HSE06 at r2SCAN's lattice predicts that Si on Hf's site next to a vacancy of Hf in HfO2 in Pca21 (charge -4, C1 symmetry, local vibrational mode: the highest of 3, mainly a stretch of O-Si) (remark: its lab check passed, but had no case like this) has a harmonic wavenumber of 1063 cm-1.